Calculated properties

With r²SCAN, we obtain for Cd4S2SeTe in P3m1 a G_Hill of 15.33 GPa, a Hill-averaged Young's modulus of 41.89 GPa, a C11 of 73.84 GPa, a C12 of 43.35 GPa and a C13 of 37.73 GPa.
Calculations on the yttrium cobalt ruthenium germanide Y2Co3RuGe4 in P-4m2 with PET-OMat-S (machine-learned potential) yield a G_Hill of 60.74 GPa, a Hill-averaged Young's modulus of 156.6 GPa, a C11 of 193.1 GPa, a C12 of 72.37 GPa, a C13 of 98.84 GPa and a C33 of 190.0 GPa.
With MACE-MPA-0 (machine-learned potential), we obtain for BaZnPb2 in I4/mmm a G_Hill of 12.16 GPa, a Hill-averaged Young's modulus of 31.93 GPa, a C11 of 40.74 GPa, a C12 of 18.44 GPa, a C13 of 24.61 GPa and a C33 of 39.60 GPa.
Calculations on the yttrium zirconium nitride Y2ZrN3 in P-3m1 with MACE-MPA-0 (machine-learned potential) yield a G_Hill of 131.3 GPa, a Hill-averaged Young's modulus of 318.8 GPa, a C11 of 360.0 GPa, a C12 of 95.29 GPa, a C13 of 100.2 GPa and a C33 of 363.9 GPa.
Calculations on Fe5Si in P4/mmm with PET-OMat-S (machine-learned potential) yield a G_Hill of 79.98 GPa, a Hill-averaged Young's modulus of 200.9 GPa, a C11 of 177.8 GPa, a C12 of 87.08 GPa, a C13 of 123.7 GPa and a C33 of 257.9 GPa.
With PET-OMat-S (machine-learned potential), we obtain for the Mn-Ir-In-Al compound Mn2Ir4InAl in P4/mmm a G_Hill of 90.17 GPa, a Hill-averaged Young's modulus of 237.1 GPa, a C11 of 347.0 GPa, a C12 of 97.09 GPa, a C13 of 187.5 GPa and a C33 of 280.3 GPa.
With SevenNet-0 (machine-learned potential), we obtain for BaV2SnO6 in P4/mmm a G_Hill of 60.58 GPa, a Hill-averaged Young's modulus of 160.6 GPa, a C11 of 195.3 GPa, a C12 of 123.4 GPa, a C13 of 113.8 GPa and a C33 of 305.3 GPa.
With PET-MAD-S 1.6 (machine-learned potential), we obtain for Ta6HfRu in I4/mmm a G_Hill of 60.05 GPa, a Hill-averaged Young's modulus of 160.4 GPa, a C11 of 249.2 GPa, a C12 of 114.3 GPa, a C13 of 127.5 GPa and a C33 of 228.3 GPa.